We ran DFT (PBEsol) on Fe3 In1 Ir4 O14 in R-3m (remark: not the ground state; doubtful: the cell and its end members may not have kept one structure) and found that its In2Ir2O7–Fe2Ir2O7 mixing energy (Fd-3m endmembers as reference) is -2.958 meV/atom.